With transition-state theory on HSE06-D3(BJ)//r²SCAN+rVV10, we obtain for the reaction [C4H9S]* + Hf(NMe2)4 → NMe2* + [C4H9S]Hf(NMe2)3 (Hf(NMe2)4 = tetrakis(dimethylamido)hafnium) at a full inhibitor layer of butanethiol (bound by BuSH → C4H9S* + H*; 0.8 per nm²) on bare amorphous HfO2 (1.19 nm² cell, gas at 10 Pa) (remark: not checked against measurements; in the adsorbed product the ligand only bridges to the surface; no saddle was found; one patch of a glass that a learned potential made; the products lie above the transition state; with estimated vibrations) a log10 of net reaction events per site per second at 150 °C, disregarding competing reactions of -20.1, a log10 of net reaction events per site per second at 250 °C, disregarding competing reactions of -12.0 and a log10 of net reaction events per site per second at 350 °C, disregarding competing reactions of -6.5.